{"formula": "Pb1 Tm1 Zr2", "sg": "No. 63", "xc": "r²SCAN", "ρ_calc [g/cm3]": 9.05, "decomposition energy (negative if stable) [meV/atom]": -14, "electronic density of states at the Fermi level N(EF) [per eV per atom]": 0.35}
{"formula": "Hf3Ti2Al3", "sg": "R-3m", "xc": "r²SCAN", "ρ_calc [g/cm3]": 8.09, "decomposition energy (negative if stable) [meV/atom]": 105, "E_coh [eV/atom]": 5.20, "electronic density of states at the Fermi level N(EF) [per eV per atom]": 0.71}
{"formula": "Al1 Cu1 Ge1 Se4", "sg": "No. 82", "measured": "Al1 Cu1 Ge1 Se4 (tetragonal): density 4.75 g/cm³ (experimental density)", "xc": "r²SCAN", "ρ_calc [g/cm3]": 4.85, "decomposition energy (negative if stable) [meV/atom]": -4, "E_coh [eV/atom]": 3.64}
{"formula": "Ga4 Mn1", "sg": "No. 229", "xc": "r²SCAN", "ρ_calc [g/cm3]": 6.39, "decomposition energy (negative if stable) [meV/atom]": -37, "E_coh [eV/atom]": 3.05, "electronic density of states at the Fermi level N(EF) [per eV per atom]": 0.22}
{"formula": "O1 Sc1 Ti1", "sg": "No. 156", "xc": "r²SCAN", "ρ_calc [g/cm3]": 4.43, "decomposition energy (negative if stable) [meV/atom]": 122, "E_coh [eV/atom]": 5.87, "electronic density of states at the Fermi level N(EF) [per eV per atom]": 0.47}
{"formula": "FeAlTiO5", "sg": "Cmc21", "xc": "r²SCAN+U", "ρ_calc [g/cm3]": 4.04, "decomposition energy (negative if stable) [meV/atom]": 35}
{"formula": "Ge1 O6 Sr1 Te1", "sg": "No. 149", "xc": "r²SCAN", "ρ_calc [g/cm3]": 5.24, "decomposition energy (negative if stable) [meV/atom]": -58, "E_coh [eV/atom]": 4.75}
{"formula": "alpha-Na2PtO3", "sg": "C2/c", "xc": "r²SCAN", "ρ_calc [g/cm3]": 7.16, "decomposition energy (negative if stable) [meV/atom]": 6, "E_coh [eV/atom]": 4.06}
{"formula": "Au8 Sr1 Zn4", "sg": "No. 139", "xc": "r²SCAN", "ρ_calc [g/cm3]": 13.83, "decomposition energy (negative if stable) [meV/atom]": -1, "E_coh [eV/atom]": 3.03, "electronic density of states at the Fermi level N(EF) [per eV per atom]": 0.27}
{"formula": "kesterite Cu₂ZnGeS₄", "measured": "Cu2ZnGeS4 (wurtz-stannite, Pmn21): density 4.346 g/cm³ (300 K, X-ray)", "xc": "r²SCAN+rVV10", "ρ_calc [g/cm3]": 4.46, "decomposition energy (negative if stable) [meV/atom]": -7, "E_coh [eV/atom]": 3.86}
{"formula": "Hf3 N1 Zn1", "sg": "No. 63", "xc": "r²SCAN+rVV10", "ρ_calc [g/cm3]": 12.65, "decomposition energy (negative if stable) [meV/atom]": -48, "E_coh [eV/atom]": 6.32, "electronic density of states at the Fermi level N(EF) [per eV per atom]": 0.61}
{"formula": "Cu1 F4 Sr1", "sg": "No. 140", "xc": "r²SCAN+U", "ρ_calc [g/cm3]": 4.45, "decomposition energy (negative if stable) [meV/atom]": -9}